Calculated properties

With rev-vdW-DF2, we obtain for the reaction Ru(dmpd)* → Ru* + dmpd* on Ru(10-15) precovered with 13.3 O per nm² (1.35 nm² cell, dmpd: 2,4-dimethylpentadienyl) (remark: this method puts whole depositions too far uphill; the layer rearranges into a higher form than its reference, and a lower one may exist; the search may have missed a lower arrangement of the layer) an energy of reaction with all species adsorbed separately of 0.98 eV. With rev-vdW-DF2, we obtain for HF* → F* + H* on Al-terminated Al3Ta(110) with 17.2 F/nm² preadsorbed (slab cell with a surface area of 1.4 nm²) (remark: not checked against measurements; the surface itself rearranges; the layer rearranges into a lower form than its reference; the layer has a lower arrangement that the search missed; may include a further rebuilding of the surface; the layer is metastable) an energy of reaction with all species adsorbed separately of -1.01 eV. Calculations on the reaction Al(Me-amd)Cl2* → AlCl2* + Me-amd* on Al/Cu-terminated η2-CuAl(001) (axes b < c < a) (Me-amd: N,N'-dimethylacetamidinate) with optB88-vdW//rev-vdW-DF2 (remark: this method puts whole depositions too far uphill) yield an energy of reaction with all species adsorbed separately of -0.06 eV. Calculations on the reaction Cu(hfac)(vtms)* → Cu(hfac)* + vtms* on Al/Cu-terminated θ-CuAl2(101) (hfac: hexafluoroacetylacetonate, vtms: vinyltrimethylsilane, SiC5H12) with optB88-vdW//rev-vdW-DF2 (remark: this method puts whole depositions too far uphill) yield an energy of reaction with all species adsorbed separately of -0.76 eV. With rev-vdW-DF2//r2SCAN+rVV10, we obtain for the reaction SiH(NMe2)3 → SiH(NMe2)2* + NMe2* (dissociative adsorption) on InGaZnO4 (amorphous, bare surface) (A_cell = 1.16 nm²) (remark: not checked against measurements; one patch of a glass that a learned potential made) a reaction energy ΔEr with respect to the isolated reactants of -1.45 eV and a reaction energy from infinitely separated reactants to the product, best site found of -3.23 eV. Calculations on the surface step [CH3][N]1[Si]2[N]([CH3])[C]12[CH3]* → cyclo[C(CH3)N(CH3)SiN(CH3)]* on Ni(111) with r2SCAN+rVV10//rev-vdW-DF2 (remark: not checked against measurements) yield an energy of reaction with all species adsorbed separately of 0.35 eV. Calculations on the splitting of adsorbed SiClF3 into adsorbed SiClF2 and one fluorine adatom on the silicon-terminated (210) face of HfSi (axis lengths b < c < a) with rev-vdW-DF2 (remark: not checked against measurements) yield an energy of reaction with all species adsorbed separately of -1.40 eV. With RPBE//r2SCAN+rVV10, we obtain for the reaction O-H* + AlBr3 → O-AlBr2* + HBr (first ligand exchange) on hydroxylated HfO2(-111) of the monoclinic phase, with 2.3 terminal and 2.3 bridging OH groups per nm² (A_cell = 1.31 nm²) (remark: not checked against measurements) a ΔE_rxn (separated reactants → separated products, best site found) of -1.21 eV. With HSE06-D3(BJ)//r2SCAN+rVV10 with a ωB97M-V cluster correction, we obtain for the etch step (*O)SiF3 + HCl(g) → *OH + SiClF3(g) (HCl breaking the last Si-O back bond; once the site has reacted with 2 HF) on α-cristobalite SiO2(101) with 4.9 NH2 per nm² (1.63 nm² cell) (remark: not checked against measurements; the surface is metastable, as it has a lower form) a ΔE_rxn with reactants and products at infinite separation of 0.76 eV and an energy change on forming the adsorbed products from the separated reactants of 0.28 eV. Calculations on the elementary step CH3OH* ⟶ CH2OH* + H* on an Ir(211) surface precovered with hexafluoroacetylacetonate at 1.6 nm⁻² (1.82 nm² cell, hfac: hexafluoroacetylacetonate) with rev-vdW-DF2 (remark: not checked against measurements) yield an energy of reaction with all species adsorbed separately of -0.49 eV. Calculations on the reaction Al(dmap)(CH3)2* → Al(CH3)2* + dmap* on Al-terminated Ni2Al3(10-11) (dmap: 1-dimethylamino-2-propoxide) with r2SCAN+rVV10//rev-vdW-DF2 (remark: this method puts whole depositions too far uphill) yield an energy of reaction with all species adsorbed separately of -0.42 eV. With optB88-vdW//rev-vdW-DF2, we obtain for the reaction CO* → C* + O* on Rh(100) (remark: not checked against measurements) an energy of reaction with all species adsorbed separately of 0.37 eV. Calculations on the aluminum–Br bond-breaking step Al(CH3CH(CH2)CH3)Br* → Al(CH3CH(CH2)CH3)* + Br* on the Al-terminated D023 ZrAl3(110) slab with rev-vdW-DF2 (remark: this method puts whole depositions too far uphill) yield an energy of reaction with all species adsorbed separately of -0.01 eV. With r2SCAN on r2SCAN+rVV10 geometries, we obtain for the reaction Si-N + H2 → Si-H + H-N of one molecule with one Si-N bond in Si4O5N2 in non-crystalline form (for one 1.8 Å bond between the attacked Si (bound to 3 N, 1 O) and the leaving N (bound to 3 Si, at 88° and 129° to the bond), selected for a low-energy transition state) (remark: the same calculation in r2SCAN+rVV10 missed its lab check on reaction energies; a learned potential made the glass) an E(product) − E(empty glass) − E(free molecule) of 0.01 eV. Calculations on the reaction CH2NH2* → CHNH2* + H* on Si/Ti-terminated Ti5Si3(0001) with optB88-vdW//rev-vdW-DF2 (remark: not checked against measurements; the program warned about an electronic state) yield an energy of reaction with all species adsorbed separately of -0.70 eV. With RPBE//rev-vdW-DF2, we obtain for the reaction SiH4* → SiH3* + H* on Mo(110) precovered with 2.3 (Cp) per nm² (1.75 nm² cell) (remark: not checked against measurements; an adsorbed state may be short-lived; it may split as it lands) an energy of reaction with all species adsorbed separately of -0.46 eV. With rev-vdW-DF2//r2SCAN+rVV10, we obtain for the etch step (*Ge)2(*SiF)GeF → the surface without it + GeF2(g) (GeF2 leaving, with its neighbour's F; once the site has reacted with 1 F2) on bare Si0.5Ge0.5(100) with buckled dimers (p(2×2)) (A_cell = 1.22 nm²) (remark: r2SCAN+rVV10 missed its lab check on desorption; for the first to leave a perfect terrace; one random arrangement of the alloy; other bonds change too) a reaction energy for infinitely separated products of 3.87 eV and a desorption energy E_des of the volatile product of 0.89 eV. With HSE06-D3(BJ)//r2SCAN+rVV10, we obtain for the reaction SiH2Cl2(g) → SiH2Cl* + Cl* (dissociative adsorption; SiH2Cl goes to the In adatom and Cl to the In rest atom) at an adatom and the nearest rest atom (bare In and bare In) on clean InN(0001)-2×2 with In adatoms (1.30 nm² cell) (remark: not checked against measurements; its electronic state is in doubt; the path was followed in a higher electronic state) an energy of reaction, from isolated reactants to product of -2.12 eV. Calculations on the transfer of one hydrogen atom from AlH(CH3)2* to the surface, leaving Al(CH3)2*, on Al3Sc(111) (Al/Sc-terminated, 4.3 preadsorbed N(CH3)2/nm²) (slab cell with a surface area of 1.16 nm²) with RPBE//rev-vdW-DF2 (remark: this method puts whole depositions too far uphill) yield an energy of reaction with all species adsorbed separately of 0.07 eV. Calculations on the reaction [CH3][N]1[SiH]2[N]([CH3])[C]12[CH3]* → [CH3][N]1[Si]2[N]([CH3])[C]12[CH3]* + H* on Co(0001) with optB88-vdW//rev-vdW-DF2 (remark: not checked against measurements) yield an energy of reaction with all species adsorbed separately of -0.24 eV. With rev-vdW-DF2//r2SCAN+rVV10, we obtain for the reaction Cl* + H* → HCl(g) (recombinative desorption) at neighbouring atoms of two dimers in one row (Ge-Cl and Ge-H) on otherwise adsorbate-free Ge0.875Sn0.125(001) 2×1 surface, epitaxially strained to Ge (−1.9%) (in-plane supercell area 2.56 nm²) (remark: not checked against measurements; a state with two lone dangling bonds may have a lower, spin-polarized form; one random arrangement of the alloy) an energy of reaction to the separated products of 1.47 eV, a pre-desorption reaction energy (to adsorbed products) of 1.23 eV and an energy of desorption of the gaseous product of 0.24 eV. With rev-vdW-DF2//r2SCAN+rVV10, we obtain for the etch step (*N)3SiF + HF(g) → (*N)2SiF2 + *NH (HF breaking the Si-N back bond, with a neighbouring group of the surface as the proton's relay) on non-crystalline Si3N4 with surface concentrations [NH2] = 4.3 nm⁻² and [NH] = 4.3 nm⁻² (Si site with initial bond lengths Si-F 1.61 Å and Si-N 1.74, 1.74, 1.75 Å, breaking the 1.74 Å bond, 1.16 nm² cell) (remark: not checked against measurements; its edge-sharing tetrahedra may be unusually reactive; one patch of a glass that a learned potential made; one site of one small amorphous model; the surface is metastable, as it has a lower form) a ΔE_rxn from isolated reactants to product of -1.04 eV. Calculations on the surface reaction N2H4* + F* ⟶ NH2NH* + HF* on the Pt(111) slab with rev-vdW-DF2 (remark: not checked against measurements) yield an energy of reaction with all species adsorbed separately of -0.52 eV. Calculations on CH3CH* → CH3C* + H* on the Si/Ti-terminated C54-TiSi2(131) surface (lattice parameters a < b < c) with optB88-vdW//rev-vdW-DF2 (remark: not checked against measurements) yield an energy of reaction with all species adsorbed separately of 0.29 eV. With rev-vdW-DF2//r2SCAN+rVV10, we obtain for the reaction N-H* + WF6 → N-WF5* + HF (first ligand exchange) on GaN(10-10), with one NH2 on each top Ga and one H on each top N (0.99 nm² cell) (remark: not checked against measurements; other bonds change too) a reaction energy with reactants and products at infinite separation of -0.97 eV, a pre-desorption reaction energy E_rxn (vs. separated reactants) of -1.47 eV and a volatile by-product desorption energy of 0.50 eV. Calculations on the etch step (*Ge)2(*GeH)Ge(OH) + HBr(g) → (*Ge)2(*GeH)GeBr + H2O(g) (HBr replacing OH) on Ge(100)-(2×1) surface with one OH and one H per dimer (all OH on the same side of the dimer row) (at the Ge whose 1.80 Å bond ruptures, initially bound to O at 1.80 Å and to Ge at 2.44, 2.45 and 2.52 Å, lateral cell area 1.28 nm²) with HSE06-D3(BJ)//r2SCAN+rVV10 with a ωB97M-V cluster correction (remark: not checked against measurements) yield a ΔE_rxn with reactants and products at infinite separation of -0.84 eV, an energy change on forming the adsorbed products from the separated reactants of -1.41 eV and a desorption energy E_des of the volatile product of 0.57 eV. With HSE06-D3(BJ)//r2SCAN+rVV10, we obtain for the ligand transfer F* + AlCl(CH3)2 → Cl* + AlF(CH3)2, which hands Cl to a top In atom (originally bonded to 6 F; already with 1 Cl in place of as many F) on InF3(01-12) (1.17 nm² cell) (remark: not checked against measurements; other bonds change too) a ΔE (separated reactants → separated products) of -0.23 eV, an energy of the adsorbed product state with respect to the separated reactants of -2.49 eV and a ΔE_des of the gaseous product of 2.26 eV. Calculations on the dissociation of adsorbed SiH3CH3 into adsorbed CH3 and SiH3 on Si-terminated Mo3Si(110) with 5.9 preadsorbed I atoms per nm² (slab cell with a surface area of 1.35 nm²) with optB88-vdW//rev-vdW-DF2 (remark: not checked against measurements; an adsorbed state may be short-lived) yield an energy of reaction with all species adsorbed separately of 1.51 eV. With rev-vdW-DF2, we obtain for Si2Cl6* ⟶ SiCl2SiCl3* + Cl* on a 10.2 nm⁻² P-precovered, Si-terminated IrSi(011) surface (b < a < c) (slab cell with a surface area of 1.57 nm²) (remark: not checked against measurements; the surface itself rearranges; the layer rearranges into a higher form than its reference, and a lower one may exist; an adsorbed state may be short-lived) an energy of reaction with all species adsorbed separately of 0.23 eV. With r2SCAN on r2SCAN+rVV10 geometries, we obtain for the reaction Y-O + NH3 → Y-NH2 + H-O of one molecule with one Y-O bond in Y2O3 in non-crystalline form (averaged over 3 representative bonds) (remark: the same calculation in r2SCAN+rVV10 missed its lab check on reaction energies; a learned potential made the glass; the search is unsure in glasses with a metal; many such bonds gave no path; at some sites the attacked bond doesn't fully break; includes a settling of the glass itself; at some sites it includes a lasting rearrangement of the glass) an E(product) − E(empty glass) − E(free molecule) of 1.16 eV. With HSE06-D3(BJ)//r2SCAN+rVV10, we obtain for the reaction OH* + H* → O* + H2(g) (elimination from an adsorbed fragment; the group's H leaves with the other site's H, and its O atom bonds to that site) at two neighbouring top atoms (Al-OH and Al-H) on otherwise hydrogen-covered AlN(0001) surface (H on 3 of every 4 surface atoms, 1.00 nm² slab cell) (remark: not checked against measurements; the initial surface has a lower form; the surface rearranged as it relaxed) an energy of reaction to the separated products of 0.26 eV and a pre-desorption reaction energy (to adsorbed products) of 0.05 eV. With rev-vdW-DF2 on r2SCAN+rVV10 geometries, we obtain for the reaction Ge-Se + H2 → Ge-H + H-Se of one molecule with one Ge-Se bond in GeSe in non-crystalline form (a 2.4 Å bond chosen as representative, in a 96° Ge–Se–Ge bridge, with 2 Se and 2 Ge on the attacked Ge and 2 Ge on the leaving Se) (remark: the same calculation in r2SCAN+rVV10 missed its lab check on reaction energies; a learned potential made the glass) an E(product) − E(empty glass) − E(free molecule) of 1.16 eV.